H/Si(100) at a coverage of 5.1 nm⁻² (substrate initially bare with p(2×2) buckled dimers), recoil ejection of SiH from the surface, 1.18 nm² cell, 0 K, initial velocity along the outward normal given to the whole SiH unit, which is anchored by 3 Si-Si bonds and whose Si sits 1.39 Å below the top atom
functional: DFT-r2SCAN
mean length of its Si-Si bonds to the surface (before the kick): 2.37 Å
Si-H bond length within the group (before the kick): 1.49 Å
initial net Bader charge of the group: 0.10 e